First-principles data

- Nb$_{2}$ZrC [P6$_{3}$/mmc]: PET-OMat-S (machine-learned potential) volume per atom 16.6 Å³/atom
- BeSTe$_{4}$ [I-4]: MACE-MPA-0 (machine-learned potential) volume per atom 29.9 Å³/atom